Simulation summary

With LAK, we obtain for AgIn2 (space group P4/mmm) an electronic density of states near the Fermi level (within about 0.2 eV) of 0.380 states/eV per atom.
Calculations on MoNb<sub>2</sub>TiN<sub>4</sub> (space group Pmm2) with DFT-r2SCAN yield a resistivity ρ at 300 K of 29.6 μΩ·cm.
Calculations on alpha-Li<sub>3</sub>BN<sub>2</sub> (at 5 GPa) with DFT-PBEsol (remark: without LO-TO splitting) yield a highest Γ-point phonon frequency of 1733 1/cm.
With PET-OMat-S (machine-learned potential), we obtain for InGaS2 (space group Pmn21) (-1.6% uniaxial strain along [010]) (remark: doubtful: it relaxed to a cell whose proportions differ from the given one's by over 8%) a total energy per atom referenced to zero strain of 0.882 meV atom⁻¹ and a uniaxial stress σ (positive in tension) of -0.679 GPa.